Simulation summary

Compound & Case & Theory & Remark & Result \\
\hline
Ta overlayer of adatoms on Si-terminated TaSi2(10-12) & in-plane cell area 1.53 nm² & RPBE//rev-vdW-DF2 & not checked against measurements & mean formation energy per adsorbate under Ta-rich conditions (μ_Ta of the bulk solid) at 0.7 nm⁻² 0.74 eV \\
adlayer of Cp on Co/Si-terminated CoSi(100) & in-plane cell area 1.56 nm² & RPBE//rev-vdW-DF2 & not checked against measurements & adsorbate formation energy averaged over the layer, 5.1 nm⁻², with chemical potentials set by CH4(g) and H2(g) 7.62 eV \\
layer of adsorbed cyclopentadienyl (Cp) on the Si-terminated (111) surface of NiSi2 & in-plane cell area 1.54 nm² & optB88-vdW//rev-vdW-DF2 & not checked against measurements; a forced packing, past saturation & adsorbate formation energy averaged over the layer, 5.9 nm⁻², with chemical potentials set by CH4(g) and H2(g) 6.15 eV \\
an adlayer of atomic Cl on Al-terminated Al3Ti(110) & 1.4 nm² cell & r2SCAN+rVV10//rev-vdW-DF2 & not checked against measurements; the surface itself rearranges; may be far too high, as forms that rebuild the surface were set aside & average formation energy per adsorbate at a coverage of 10.0 nm⁻², relative to gas-phase Cl2 -2.31 eV; average formation energy per adsorbate at a coverage of 11.4 nm⁻², relative to gas-phase Cl2 -2.16 eV; average formation energy per adsorbate at a coverage of 12.9 nm⁻², relative to gas-phase Cl2 -2.06 eV \\
adlayer of atomic Mo on Mo/N-terminated β-Mo2N(001) & in-plane cell area 1.08 nm² & optB88-vdW//rev-vdW-DF2 & not checked against measurements; at best metastable in rev-vdW-DF2; lies above a mixture of thinner and denser layers in rev-vdW-DF2 & mean formation energy per adsorbate under Mo-rich conditions (μ_Mo of the bulk solid) at 11.1 nm⁻² 0.84 eV \\
rhodium adatoms on the (211) face of rhodium & in-plane cell area 1.07 nm² & RPBE//rev-vdW-DF2 & not checked against measurements; lies above a mixture of thinner and denser layers in rev-vdW-DF2 & mean formation energy per adsorbate under Rh-rich conditions (μ_Rh of the bulk solid) at 3.7 nm⁻² 0.10 eV; mean formation energy per adsorbate under Rh-rich conditions (μ_Rh of the bulk solid) at 7.5 nm⁻² 0.07 eV; mean formation energy per adsorbate under Rh-rich conditions (μ_Rh of the bulk solid) at 9.4 nm⁻² 0.05 eV; mean formation energy per adsorbate under Rh-rich conditions (μ_Rh of the bulk solid) at 13.1 nm⁻² 0.04 eV; mean formation energy per adsorbate under Rh-rich conditions (μ_Rh of the bulk solid) at 15.0 nm⁻² 0.04 eV \\
adsorbed NH on the (111) surface of platinum & in-plane cell area 1.29 nm² & r2SCAN+rVV10//rev-vdW-DF2 & the surface itself rearranges; may be far too high, as forms that rebuild the surface were set aside & adsorbate formation energy averaged over the layer, 13.2 nm⁻², with chemical potentials set by NH3(g) and H2(g) 1.51 eV \\
an adlayer of SiCl on Si-terminated NbSi2(10-12) & 1.53 nm² cell & rev-vdW-DF2 & not checked against measurements & adsorbate formation energy, averaged over all adsorbates at 0.7/nm², with respect to SiH4(g), HCl(g) and H2(g) -1.68 eV; adsorbate formation energy, averaged over all adsorbates at 2.6/nm², with respect to SiH4(g), HCl(g) and H2(g) -1.72 eV; adsorbate formation energy, averaged over all adsorbates at 3.9/nm², with respect to SiH4(g), HCl(g) and H2(g) -1.70 eV; adsorbate formation energy, averaged over all adsorbates at 7.8/nm², with respect to SiH4(g), HCl(g) and H2(g) -1.38 eV; adsorbate formation energy, averaged over all adsorbates at 8.5/nm², with respect to SiH4(g), HCl(g) and H2(g) -1.31 eV \\